compound & space group & theory & reciprocal of the direction-averaged inverse hole effective mass [m0] \\
\hline
rubidium tin arsenide (RbSnAs) & #160 & PBEsol+D3(BJ) & 0.211 \\